DFT results

Crystal; System; Method; Remark; Result
Si0.5Ge0.5(100)-(2×1), with one H on each dimer atom; etch step H(g) → H (on the site's own Si), with the surface's Ge-Si parted (the first reaction of H• near the Si-Ge dimer bond of (*Ge)(*GeH)(*Si)SiH), at a site where one Si atom starts bonded to H at 1.49, Si at 2.36, Ge at 2.40, Ge at 2.45 Å, 1.22 nm² cell; r²SCAN+rVV10; "not checked against measurements; one random arrangement of the alloy"; ΔE from the separated reactants to the product -1.11 eV
amorphous In-Ga-Zn oxide (In:Ga:Zn = 4:2:3); "In atom (bonded to 4 O; to 5 O without the defect; 3.74 Å from the defect) at an O vacancy (charge +2; the missing O was bonded to 2 In, 1 Ga and 1 Zn; nearest metals Zn at 2.0 Å, In at 2.3 Å, In at 2.4 Å, Ga at 2.5 Å and Ga at 2.7 Å)"; LAK on r²SCAN geometries; "such values missed their lab check, which had only other elements; a learned potential made the glass"; ¹¹⁵In nuclear quadrupole coupling constant (C_Q) 171 MHz